First-principles data

amorphous AlN network, one Ar atom, guest at the transition state, in the ring of 5 Al and 5 N forming one cell's bottleneck, centered 1.44 Å from the nearest atom of the guest-free glass, with a closest Ar–Al contact of 2.21 Å; r2SCAN+rVV10 (remark: a learned potential made the glass; bonds of the glass change; a lower path may be missing); Bader charge of Ar -0.20 e; largest displacement of an atom of the glass 1.59 Å; strain energy of the glass 5.05 eV
low-density a-SiO₂, one Ar atom, at rest in the deepest energy well of a single cell, centered 3.39 Å from the closest atom of the undisturbed matrix, with a closest contact of 3.40 Å between Ar and O; r2SCAN+rVV10 (remark: the glass is a bond-switching model); Bader charge of Ar 0.00 e; largest displacement of an atom of the glass 0.01 Å; strain energy of the glass 0.00 eV
amorphous GeS₂ network, one Ar atom, TS geometry at one supercell's bottleneck, centred 2.34 Å from the nearest atom of the empty host, with a closest Ar–S contact of 3.11 Å; r2SCAN+rVV10 (remark: a learned potential made the glass; what the saddle joins is unconfirmed; the barrier is only a lower bound for its path); Bader charge of Ar -0.03 e; largest displacement of an atom of the glass 0.80 Å; strain energy of the glass 0.52 eV
non-crystalline SiOₓ of composition x = 1.75 (Si₄₀O₇₀ cell), one Ar atom, at the saddle point of the hop through one cell's limiting aperture, a ring window of 7 Si and 6 O atoms, centered 2.17 Å from the closest atom of the undeformed glass, nearest contact Ar–O 2.62 Å; r2SCAN+rVV10 (remark: the glass is a bond-switching model); Bader charge of Ar -0.01 e; largest displacement of an atom of the glass 0.54 Å; strain energy of the glass 0.60 eV
F-doped silicon oxide (SiOF) with 7 at.% F (amorphous Si₃₆F₈O₆₈ model), one Ar atom, at the saddle point of the hop through one cell's limiting aperture, a ring window of 8 Si and 8 O atoms, centered 2.44 Å from the closest atom of the undeformed glass, nearest contact Ar–O 2.76 Å; r2SCAN+rVV10 (remark: the glass is a bond-switching model); Bader charge of Ar 0.00 e; largest displacement of an atom of the glass 0.43 Å; strain energy of the glass 0.31 eV
carbon-doped oxide (SiCOH) with one CH3 per Si (amorphous Si₂₂C₂₂O₃₃H₆₆ model), one Ar atom, TS geometry at one supercell's bottleneck, centred 2.17 Å from the nearest atom of the empty host, with a closest Ar–H contact of 2.64 Å; r2SCAN+rVV10 (remark: the glass is a bond-switching model); Bader charge of Ar -0.01 e; largest displacement of an atom of the glass 1.12 Å; strain energy of the glass 0.28 eV
amorphous Si₂N₂O network, one Ar atom, at the saddle point of the bottleneck found in one amorphous cell, encircled by 5 Si, 4 N and 1 O atoms, centered 1.82 Å from the closest unperturbed network atom, Ar and O making the closest contact at 2.37 Å; r2SCAN+rVV10 (remark: a learned potential made the glass); Bader charge of Ar -0.07 e; largest displacement of an atom of the glass 0.57 Å; strain energy of the glass 1.88 eV
amorphous Nb₂O₅ network, one Ar atom, at the saddle point of the hop through one cell's limiting aperture, a ring window of 6 Nb and 6 O atoms, centered 1.82 Å from the closest atom of the undeformed glass, nearest contact Ar–O 2.63 Å; r2SCAN+rVV10 (remark: a learned potential made the glass; bonds of the glass change; the top is approximate, as no saddle converged); Bader charge of Ar -0.01 e; largest displacement of an atom of the glass 0.81 Å; strain energy of the glass 0.91 eV